Calculated properties

## AgRhS2 (space group R-3m, rhombohedral)
r²SCAN-L results
conduction-band effective mass: 0.30 m_0

## Nd3SiN (space group Pm-3m, cubic)
HSE06 results
remark: doubtful: the cell isn't fully relaxed
calculated VBM–CBM gap: 0.00 eV